Calculated properties

crystal; space group; case; method; remark; result
Pt2Si; I4/mmm; free-standing 1.43 nm thick (112) film, 7 atomic layers; PBEsol on rescaled r2SCAN geometries; not checked against measurements; "energy per atom relative to the bulk crystal at 0 K 0.221 eV/atom; excess energy per unit nominal surface area at 0 K 1.64 J m-2"
PtAl2; Fm-3m; free-standing 1.14 nm diameter [110] nanowire, 25 atoms per repeat, as Al16Pt9; r²SCAN; not checked against measurements; "per-atom excess energy E_exc vs. bulk (0 K, extra atoms vs. Pt metal) 0.489 eV/atom; E_excess/A_nominal at 0 K (surplus atoms vs. metallic Pt) 1.31 J m-2"
Mo; Im-3m, no. 229; unsupported Ø 0.42 nm nanowire with [110] axial orientation, made, 4-atom repeat unit; RPBE on rescaled r2SCAN geometries; not checked against measurements; "energy per atom relative to the bulk crystal at 0 K 2.470 eV/atom; excess energy per unit nominal surface area at 0 K 2.64 J m-2"
W; Im-3m; free-standing 4.94 nm thick (110) film, 22 atomic layers; PBEsol on rescaled r2SCAN geometries; not checked against measurements; "energy per atom relative to the bulk crystal at 0 K 0.143 eV/atom; excess energy per unit nominal surface area at 0 K 3.58 J m-2"